Computed values

[r2SCAN] La2MgTcO6 (space group P21/c): formation enthalpy = -3.06 eV per atom
[r2SCAN] Cr5GaSi2 (space group I4/mcm): formation enthalpy = -0.13 eV per atom
[PBE] Tb2PtAl6Si4 (space group R-3m): formation enthalpy = -0.52 eV per atom
[r2SCAN] orthorhombic KCo4Se4 (space group Cmmm): formation enthalpy = -0.45 eV per atom
[r2SCAN+rVV10] BiHgO2I (space group P4mm): formation enthalpy = -0.81 eV per atom
[r2SCAN] trigonal Ge3N4 (space group P3m1): formation enthalpy = 0.27 eV per atom; vs experiment: Ge3N4 (phase not stated): formation enthalpy = -65.3 kJ/mol (298 K)
[r2SCAN] W2CoBeSi2 (space group Ama2): formation enthalpy = -0.35 eV per atom
[r2SCAN+rVV10] monoclinic Rb2Be4SiAs2 (space group P2/m): formation enthalpy = -0.20 eV per atom
[PBE] orthorhombic Ba(OH)2·H2O (space group Pmc21): formation enthalpy = -1.47 eV per atom; vs experiment: Ba(OH)2(H2O) (phase not stated): formation enthalpy = -299 kcal/mol (298 K)
[HSE06] tetragonal BaWSiN4 (space group I-4): formation enthalpy = -0.87 eV per atom
[r2SCAN] cubic Rb2MnPdF6 (space group Fm-3m): formation enthalpy = -2.60 eV per atom
[r2SCAN+U] Ca3Mn2O5 (space group C2/m): formation enthalpy = -2.74 eV per atom
[r2SCAN] cubic MgIrZn2 (space group Fm-3m): formation enthalpy = -0.30 eV per atom
[r2SCAN] tetragonal BOBr (space group I4/m): formation enthalpy = -1.62 eV per atom
[r2SCAN+rVV10] RhTe6Cl3 (space group R-3c): formation enthalpy = -0.45 eV per atom
[HSE06] orthorhombic Cu2PdO2 (space group Cmmm): formation enthalpy = -0.47 eV per atom